{"formula": "gaseous MnH(CO)3", "case": "name: tricarbonylhydridomanganese", "xc": "binary-encounter-Bethe (BEB) theory on G0W0 levels//ωB97X-D3(BJ)", "remark": "not checked against measurements; a ground state's spin is unsure", "total electron-impact ionization cross section at the peak [Å²]": 13.8, "electron energy at which the ionization cross section peaks [eV]": 94}
{"formula": "clean AlN(101̄0) surface", "case": "Co atom (in C12H10Co2O6; bonded to 5 C, and to Al of the surface) of reacted dicobalt hexacarbonyl tert-butylacetylene (rearranged), at a coverage of 0.59/nm²", "xc": "r2SCAN+rVV10", "remark": "other products may be lower", "minimum bond distance r_min(Co–C) [Å]": 1.70, "longest Co–C bond length [Å]": 2.09, "interatomic distance of the Co-Al bond (adsorbate to substrate) [Å]": 2.44, "height h above the top non-H atom of the adsorbate-free slab [Å]": 2.5}
{"formula": "amorphous In-Zn-O with In:Zn = 1:5", "case": "Zn atom (bonded to 4 O; 2.52 Å from the defect) at interstitial H (charge -1; as H on metal; nearest metals Zn at 1.6 Å, Zn at 1.7 Å, Zn at 2.4 Å, Zn at 2.5 Å and In at 3.1 Å)", "xc": "r2SCAN", "remark": "not checked against measurements; a learned potential made the glass; usually not the lowest form at this charge; without the cell's charged background, about 0.2 eV higher per unit of positive charge; with the core hole its sign may differ", "initial-state zinc 1s core-electron binding energy minus its mean value in the film without defects [eV]": -0.04, "initial-state chemical shift of the Zn 1s XPS binding energy from the same atom's defect-free value [eV]": -0.13}
{"formula": "Pt", "sg": "Fm3̄m", "case": "freestanding 0.68-nm-thick (111)-oriented thin film, 3-atomic-layer slab, ordered N adsorption on the top side at a coverage of 7.5 × 10¹⁴ atoms/cm², conduction along [12̄1] at 300 K", "xc": "RPBE on rescaled PBEsol geometries", "remark": "not checked against measurements", "Sharvin conductance per unit width with E_F shifted by -0.2 eV [G₀/nm]": 10.4, "Sharvin conductance per unit width with E_F shifted by -0.1 eV [G₀/nm]": 10.4, "Sharvin conductance per unit width with E_F shifted by +0.1 eV [G₀/nm]": 8.15, "Sharvin conductance per unit width with E_F shifted by +0.2 eV [G₀/nm]": 7.65}
{"formula": "Ge(100)-(2×1), with one H on each dimer atom", "case": "Zr atom (in C6H18N3Zr; bonded to 3 N, and to Ge of the surface) of the adsorbed product of the step Ge-H* + Zr(NMe2)4 → Ge-Zr(NMe2)3* + HNMe2, coverage 0.78 per nm²", "xc": "PBEsol ΔSCF on r2SCAN+rVV10 geometries", "remark": "not checked against measurements; the product may have lower forms; less sure for a transition metal in a compound", "core-level Zr 3d5/2 binding-energy shift relative to Zr bonded to 4 N in gaseous Zr(NMe2)4 [eV]": -0.12}
{"formula": "amorphous SiO₂ with a surface OH concentration of 4.1 × 10¹⁴ cm⁻²", "case": "etch step (*O)3Si(OH) + HF(g) + HF(g) → (*O)2SiF(OH) + *OH + HF(g) (HF breaking the Si-O back bond, with a second HF as the proton's relay), starting geometry around one Si atom: Si-O bonds of 1.59, 1.61, 1.64 and 1.65 Å, in a cell of 1.45 nm²", "xc": "ωB97M-V//r2SCAN+rVV10", "remark": "r2SCAN+rVV10 missed its lab check on barriers; a higher saddle may lie on the way; one patch of a glass that a learned potential made; one site of one small amorphous model; the saddle covers only part of the step; the surface is metastable, as it has a lower form", "energy barrier from the adsorbed state [eV]": 1.30}
{"formula": "amorphous oxide with a metal composition of In:Ga:Zn = 3:1:1", "case": "O atom (bonded to 3 In; 1.88 Å from the defect) at interstitial H (charge +1; as a hydroxyl; nearest metals In at 2.4 Å, Zn at 2.5 Å, Zn at 2.6 Å, In at 2.6 Å and In at 2.6 Å)", "xc": "r2SCAN", "remark": "not checked against measurements; a learned potential made the glass; without the cell's charged background, about 0.2 eV higher per unit of positive charge; with the core hole its sign may differ", "initial-state oxygen 1s core-electron binding energy minus its mean value in the film without defects [eV]": 0.33, "initial-state chemical shift of the O 1s XPS binding energy from the same atom's defect-free value [eV]": 0.28}
{"formula": "monoclinic HfO₂", "case": "complex formed by a S atom occupying an O lattice site and a La atom occupying a Hf lattice site, ground-state configuration in each charge state", "xc": "HSE06", "remark": "not checked against measurements", "Fermi level above E_V at which the stable charge state changes between +1 and -1, for a hydrostatic volume change of -1.5% [eV]": 2.298, "Fermi level above E_V at which the stable charge state changes between +1 and -1, for a hydrostatic volume change of +1.5% [eV]": 2.351, "Fermi level above E_V at which the stable charge state changes between +1 and -1, with -2% biaxial strain in the (001) plane [eV]": 2.423, "Fermi level above E_V at which the stable charge state changes between +1 and -1, with +2% biaxial strain in the (001) plane [eV]": 2.288, "(+1/-1) charge transition level above the VBM at -1% strain under uniaxial stress along [100] [eV]": 2.310, "(+1/-1) charge transition level above the VBM at +1% strain under uniaxial stress along [100] [eV]": 2.331}
{"formula": "HfSiO₄", "sg": "I4₁/amd", "case": "complex formed by a vacancy on the O sublattice and an Al atom occupying a Si lattice site, in the q = +1 charge state", "xc": "r2SCAN", "Bader charge of one O atom 5.3 Å from the defect center [e]": -1.45, "Bader charge of one O atom 5.5 Å from the defect center [e]": -1.50}
{"formula": "GaAl₃P₄", "sg": "P4̄3m", "case": "K atom occupying an Al lattice site, alloy with ordered site occupancies", "xc": "HSE06", "E_ZPL (electron capture, initial charge 0) [eV]": 1.25, "relaxation energy for electron capture in charge state 0 [eV]": 0.20, "mean energy of the phonons coupled to electron capture by a center of charge 0 [meV]": 28, "classical electron capture barrier ΔE_b (initial charge 0) [eV]": 1.36, "emission maximum assuming radiative electron capture by a center of charge 0 [eV]": 1.05, "PL band width W(300 K) for electron capture by the 0 state [eV]": 0.25}
{"formula": "InAl₃As₄", "sg": "P4̄3m", "case": "Au atom occupying an In lattice site, alloy with ordered site occupancies", "xc": "r2SCAN with HSE06 band edges", "minimum stable charge q_min [e]": -2}
{"formula": "the (103)[010] symmetric tilt grain boundary in C11b MoSi2", "case": "pulled along its normal at 0 K with the lateral lattice held, 36-site bicrystal 3.2 Å across at its narrowest with boundaries 12 Å apart, 450 eV cutoff, strain counted from the clean bicrystal's length, tension positive", "xc": "PBEsol", "σ_nn(ε = 14.25%) [GPa]": 34.3}
{"formula": "monoclinic HfO2(001) between Ti3AlC(001) electrodes", "case": "O atom (bonded to 3 Hf at 2.01 to 2.12 Å; 2.6 Å from the defect's centre; 3.5 Å into the monoclinic HfO2(001) from the electrode's outer plane) at interstitial O (1.9 Å into the monoclinic HfO2(001) from the electrode's outer plane) in a stack", "xc": "PBEsol ΔSCF on r2SCAN geometries", "remark": "atoms' shifts narrowly missed their lab check; one small model of the interface; the stack's own moments are left out; the shift's zero is unsure by a few tenths of an eV", "BE(O 1s) − mean BE(O 1s in defect-free monoclinic HfO₂(001), 3–5.5 Å from the metal) [eV]": -0.43, "initial-state binding-energy shift ΔE_init of O 1s w.r.t. the site average in pristine m-HfO₂(001) at a distance of 3 to 5.5 Å from the metal [eV]": -0.39, "core-hole screening contribution to the O 1s BE shift, referenced to the average over sites 3–5.5 Å from the metal in defect-free m-HfO₂(001) [eV]": -0.04}
{"formula": "non-polar orthorhombic (Pbcn) HfO2 with Ca on 6.25% of the cation sites and W on 6.25% of the cation sites", "case": "stress-free, one quasi-random Hf28Ca2W2O64 cell", "xc": "HSE06 on r2SCAN+rVV10 geometries", "remark": "not checked against measurements", "calculated E_gap (counting any defect levels) [eV]": 4.34}
{"formula": "fluorinated bixbyite Y₂O₃(111) at a bridging F coverage of 3.1 nm⁻²", "case": "C atom (in C5H7O2; bonded to H and 2 C) of reacted acetylacetone (enol) (split into C5H7O2 (on Y) and H (on O)), at a coverage of 0.52/nm²", "xc": "PBEsol ΔSCF on r2SCAN+rVV10 geometries", "remark": "its lab check passed, but had no case like this; other products may be lower", "BE(C 1s) relative to E_vac of the surface prior to adsorption (single-line experimental calibration) [eV]": 289.18}
{"formula": "CCCHC(C)O* dissociating to CHCC* + CCO* on Al/Cu-terminated η2 CuAl(001) in the b < c < a axis convention", "xc": "harmonic transition-state theory on r2SCAN+rVV10//rev-vdW-DF2", "remark": "the same calculation in rev-vdW-DF2 missed its lab check on barriers; the surface itself rearranges; a much lower path may exist", "base-10 logarithm of the forward reaction rate constant in s⁻¹ at 200 °C": -1.1, "base-10 logarithm of the forward reaction rate constant in s⁻¹ at 300 °C": 1.6, "base-10 logarithm of the forward reaction rate constant in s⁻¹ at 400 °C": 3.5}